DFT results

GGA-PBEsol run on diffusion of the pair of substitutional Sb and a vacancy on Si sites along the (112)[1-10] symmetric tilt grain boundary in C11b MoSi2 (remark: not checked against measurements) finished: migration barrier Em, [1-10] direction = 2.95 eV, migration barrier Em, [11-1] direction = 4.25 eV, lowest activation energy for migration along the boundary minus that in the bulk = 1.97 eV, migration barrier in the easiest direction minus the bulk's, plus the segregation energy = -1.26 eV
r²SCAN run on trigonal W2C (ditungsten carbide) (space group P-31m, trigonal), vacancy-mediated K diffusion, on W's site, paired with a vacancy of W (remark: not checked against measurements; activation energies built on it missed their lab check) finished: Em (3D) = 4.69 eV, highest saddle-point energy for solute jumps, relative to the most stable solute–vacancy pair = 4.69 eV
RPBE on r2SCAN geometries run on Nb4N3 (space group I4/mmm), Sn migration by the interstitial mechanism (remark: not checked against measurements) finished: activation energy for migration within the (001) plane = 2.65 eV, upper bound on the migration barrier for three-dimensional diffusion = 3.53 eV, highest saddle-point energy along the Sn diffusion path relative to bulk Sn = 9.94 eV
optB86b-vdW on r2SCAN geometries run on WSi2 (space group I4/mmm), Ca migration by the vacancy mechanism, on Si's site, paired with a vacancy of Si (remark: not checked against measurements; activation energies built on it missed their lab check) finished: activation energy for migration within the (001) plane = 1.32 eV, upper bound on the migration barrier for three-dimensional diffusion = 2.07 eV, highest saddle-point energy for solute jumps, relative to the most stable solute–vacancy pair = 0.16 eV
r²SCAN run on orthorhombic NiSi (nickel monosilicide) (space group Pnma, orthorhombic), diffusion of interstitial vanadium, axes b < a < c (remark: not checked against measurements) finished: activation energy for migration in the [010] direction = 2.40 eV, in-plane (001) migration barrier, upper bound = 2.71 eV, upper bound on the migration barrier for three-dimensional diffusion = 2.75 eV, highest saddle-point energy along the V diffusion path relative to bulk V = 4.15 eV, energy of the true interstitial relative to the lowest-energy configuration, in which it occupies a host site = 1.98 eV, migration barrier for purely interstitial diffusion, without occupying a host lattice site = 0.73 eV
HSE06 run on cubic zinc sulphide, vacancy-assisted diffusion of substitutional Al on Zn sites, path: the lowest for long-range travel, charge -1 (remark: not checked against measurements) finished: migration energy = 1.55 eV, migration volume (positive if pressure raises the barrier) = -5.7 Å³, minimum ∂Em/∂ε_biax over orientations, (001) plane, tensile strain positive = -23 meV/%, rate of change of the diffusion barrier with equibiaxial tensile strain in the (001) plane, highest value over orientations = 112 meV/%, (∂Em/∂ε)_min over orientations, uniaxial stress along [110], tension positive = -13 meV/%, maximum strain derivative of the migration barrier over orientations, uniaxial stress along [110] (tensile strain positive) = 65 meV/%
r²SCAN run on cubic RuSi (ruthenium monosilicide) (space group Pm-3m, cubic), diffusion of interstitial Re (remark: not checked against measurements) finished: Em (3D) = 1.41 eV, highest saddle-point energy along the Re diffusion path relative to bulk Re = 9.20 eV, energy of the true interstitial relative to the lowest-energy configuration, in which it occupies a host site = 0.93 eV, migration barrier for purely interstitial diffusion, without occupying a host lattice site = 0.48 eV
r²SCAN run on argutite (germania), diffusion of interstitial Cr, path: the lowest for long-range travel along one line, charge +3 (remark: not checked against measurements) finished: migration energy = 1.73 eV
r²SCAN run on diffusion of the pair of substitutional Ru and a vacancy on Al sites along the Σ5 (310)[001] symmetric tilt grain boundary in CsCl-type IrAl (remark: not checked against measurements; a path might leave an antisite behind; not relaxed in its magnetic state) finished: migration barrier Em, [1-30] direction = 4.93 eV, lowest activation energy for migration along the boundary minus that in the bulk = -2.80 eV, migration barrier in the easiest direction minus the bulk's, plus the segregation energy = -3.72 eV
RPBE run on diffusion of the pair of substitutional S and a vacancy on Co sites in bulk fluorite CoSi2 (remark: not checked against measurements; a path might leave an antisite behind) finished: Em = 2.10 eV
HSE06 run on ZB gallium arsenide, diffusion of interstitial Mo, path: the lowest for long-range travel, charge 0 (remark: a change of spin could lower the barrier) finished: migration energy = 1.19 eV
PBEsol on r2SCAN geometries run on cubic ZrC (zirconium carbide) (space group Fm-3m, cubic), vacancy-mediated Li diffusion, on Zr's site, paired with a vacancy of Zr (remark: not checked against measurements; activation energies built on it missed their lab check) finished: Em (3D) = 5.53 eV, highest saddle-point energy for solute jumps, relative to the most stable solute–vacancy pair = 4.60 eV
optB86b-vdW on r2SCAN geometries run on NbSi2 (space group P6222), Sc migration by the vacancy mechanism, on Nb's site, paired with a vacancy of Nb (remark: not checked against measurements; an upper bound; activation energies built on it missed their lab check) finished: activation energy for migration in the [001] direction = 4.86 eV, upper bound on the migration barrier for three-dimensional diffusion = 4.86 eV, highest saddle-point energy for solute jumps, relative to the most stable solute–vacancy pair = 4.86 eV
r²SCAN run on orthorhombic TiSi (titanium monosilicide) (space group Pnma, orthorhombic), vacancy-mediated Re diffusion, on Ti's site, paired with a vacancy of Ti, axes b < c < a (remark: not checked against measurements; activation energies built on it missed their lab check) finished: activation energy for migration in the [010] direction = 3.56 eV, upper bound on the migration barrier for three-dimensional diffusion = 3.75 eV, highest saddle-point energy for solute jumps, relative to the most stable solute–vacancy pair = 3.56 eV
PBEsol on r2SCAN geometries run on hexagonal Ti (titanium) (space group P63/mmc, hexagonal), vacancy-mediated Ir diffusion, on Ti's site, paired with a vacancy of Ti (remark: not checked against measurements; a lower path may be missing) finished: activation energy for migration within the (001) plane = 0.95 eV, highest saddle-point energy for solute jumps, relative to the most stable solute–vacancy pair = 0.96 eV
r²SCAN run on c-boron nitride, diffusion of interstitial Ni, path: the lowest for long-range travel, charge 0 (remark: not checked against measurements) finished: migration energy = 1.31 eV, migration volume (positive if pressure raises the barrier) = -0.1 Å³, minimum ∂Em/∂ε_biax over orientations, (001) plane, tensile strain positive = -2 meV/%, rate of change of the diffusion barrier with equibiaxial tensile strain in the (001) plane, highest value over orientations = 9 meV/%, (∂Em/∂ε)_min over orientations, uniaxial stress along [110], tension positive = -153 meV/%, maximum strain derivative of the migration barrier over orientations, uniaxial stress along [110] (tensile strain positive) = 151 meV/%
PBEsol on r2SCAN geometries run on cubic Al3Sc (scandium trialuminide) (space group Pm-3m, cubic), vacancy-mediated K diffusion, on Al's site, paired with a vacancy of Al (remark: not checked against measurements; activation energies built on it missed their lab check) finished: Em (3D) = 1.73 eV, highest saddle-point energy for solute jumps, relative to the most stable solute–vacancy pair = 1.73 eV
RPBE on r2SCAN geometries run on cubic ZrN (zirconium nitride) (space group Fm-3m, cubic), diffusion of interstitial Re (remark: not checked against measurements) finished: Em (3D) = 1.15 eV, highest saddle-point energy along the Re diffusion path relative to bulk Re = 10.83 eV
RPBE on r2SCAN geometries run on TaC (space group Fm-3m), Rh migration by the vacancy mechanism, on C's site, paired with a vacancy of C (remark: not checked against measurements; activation energies built on it missed their lab check) finished: Em (3D) = 2.83 eV, highest saddle-point energy for solute jumps, relative to the most stable solute–vacancy pair = 1.96 eV
RPBE on r2SCAN geometries run on RhAl (space group Pm-3m), Sb migration by the vacancy mechanism, on Al's site, paired with a vacancy of Al (remark: not checked against measurements; an upper bound; activation energies built on it missed their lab check) finished: Em (3D) = 2.05 eV, highest saddle-point energy for solute jumps, relative to the most stable solute–vacancy pair = 1.97 eV
PBEsol on r2SCAN geometries run on Ta2N (space group P-31m), Y migration by the vacancy mechanism, on Ta's site, paired with a vacancy of Ta (remark: not checked against measurements; activation energies built on it missed their lab check) finished: activation energy for migration within the (001) plane = 3.71 eV, upper bound on the migration barrier for three-dimensional diffusion = 4.25 eV, highest saddle-point energy for solute jumps, relative to the most stable solute–vacancy pair = 2.39 eV
r²SCAN run on MoP (space group P-6m2), La migration by the vacancy mechanism, on Mo's site, paired with a vacancy of Mo (remark: not checked against measurements; a structure wasn't relaxed in its final electronic state; a saddle isn't fully relaxed; an upper bound; activation energies built on it missed their lab check) finished: activation energy for migration within the (001) plane = 4.04 eV, upper bound on the migration barrier for three-dimensional diffusion = 5.49 eV, highest saddle-point energy for solute jumps, relative to the most stable solute–vacancy pair = 1.16 eV
RPBE on r2SCAN geometries run on W (space group Pm-3n), Os migration by the vacancy mechanism, on W's site, paired with a vacancy of W (remark: not checked against measurements) finished: Em (3D) = 3.37 eV, highest saddle-point energy for solute jumps, relative to the most stable solute–vacancy pair = 3.37 eV, solute–vacancy binding enthalpy at 0 K (positive when the pair is bound) = 0.22 eV
RPBE on r2SCAN geometries run on cubic TiN (titanium nitride) (space group Fm-3m, cubic), vacancy-mediated Cd diffusion, on N's site, paired with a vacancy of N (remark: not checked against measurements; activation energies built on it missed their lab check) finished: Em (3D) = 2.96 eV, highest saddle-point energy for solute jumps, relative to the most stable solute–vacancy pair = 1.57 eV